With DFT (r2SCAN), we obtain for Ni3As in Cmcm a permittivity at 633 nm (ε1) of -6.0 and a permittivity at 633 nm (ε2) of 19.
Calculations on SrHfZn4 in P6/mmm with DFT (r2SCAN) yield a permittivity at 633 nm (ε1) of 3.0 and a permittivity at 633 nm (ε2) of 18.
With DFT (r2SCAN), we obtain for W<sub>2</sub>LaGe<sub>2</sub>C in P4/mmm a permittivity at 633 nm (ε1) of 9.8 and a permittivity at 633 nm (ε2) of 23.
Calculations on Sc<sub>2</sub>GeSe in Pmmn with DFT (r2SCAN) yield a permittivity at 633 nm (ε1) of 5.7 and a permittivity at 633 nm (ε2) of 14.
Calculations on NiSr<sub>2</sub>O<sub>3</sub>Cl in P4/nmm with r2SCAN+U yield a permittivity at 633 nm (ε1) of 3.3 and a permittivity at 633 nm (ε2) of 0.91.
With DFT (r2SCAN), we obtain for CaCu12 in I4/mmm a permittivity at 633 nm (ε1) of -11 and a permittivity at 633 nm (ε2) of 10.
Calculations on Cu<sub>2</sub>Sr<sub>2</sub>SbP in P-6m2 with DFT (r2SCAN) yield a permittivity at 633 nm (ε1) of 21 and a permittivity at 633 nm (ε2) of 13.
With r2SCAN+rVV10, we obtain for Ni<sub>5</sub>SbSe<sub>2</sub> in I4/mmm a permittivity at 633 nm (ε1) of -6.6 and a permittivity at 633 nm (ε2) of 19.
Calculations on Ca4RhAg2 in R-3m with DFT (r2SCAN) yield a permittivity at 633 nm (ε1) of -9.0 and a permittivity at 633 nm (ε2) of 11.
With DFT (r2SCAN), we obtain for Co3Ge in Fm-3m a permittivity at 633 nm (ε1) of 3.4 and a permittivity at 633 nm (ε2) of 29.
Calculations on Al<sub>4</sub>PdIrCa<sub>2</sub> in Amm2 with DFT (r2SCAN) yield a permittivity at 633 nm (ε1) of -6.2 and a permittivity at 633 nm (ε2) of 8.9.
With DFT (r2SCAN), we obtain for AlVMn<sub>2</sub> in P4/mmm a permittivity at 633 nm (ε1) of 6.7 and a permittivity at 633 nm (ε2) of 16.
Calculations on Pt<sub>3</sub>Mo in Pmmn with DFT (r2SCAN) yield a permittivity at 633 nm (ε1) of 4.1 and a permittivity at 633 nm (ε2) of 47.
Calculations on Au<sub>4</sub>Cu<sub>2</sub>Pd<sub>3</sub> in C2/m with DFT (r2SCAN) yield a permittivity at 633 nm (ε1) of -7.9 and a permittivity at 633 nm (ε2) of 16.
With r2SCAN+rVV10, we obtain for InBa<sub>4</sub>P<sub>4</sub> in P4<sub>2</sub>/nmc a permittivity at 633 nm (ε1) of 7.2 and a permittivity at 633 nm (ε2) of 3.2.
Calculations on BiTaTi<sub>2</sub> in P4/mmm with DFT (r2SCAN) yield a permittivity at 633 nm (ε1) of 6.1 and a permittivity at 633 nm (ε2) of 22.